First-principles data

Compound  Theory  Remark  0 K thermochemical threshold energy [eV]
gas-phase ion-pair formation e⁻ + Hf(NEt2)3 → Hf(NEt2)2⁺ (rearranged) + NEt2⁻ + e⁻  PBE0-D3(BJ)//ωB97X-D3(BJ)  not checked against measurements  8.32
gas-phase S⁺ formation via e⁻ + TaS → Ta + S⁺ + 2e⁻  ωB97M-V//ωB97X-D3(BJ)  not checked against measurements; includes a large, rough spin-orbit shift; a ground state's spin is unsure; an atom's spin-orbit lowering may be too small  15.61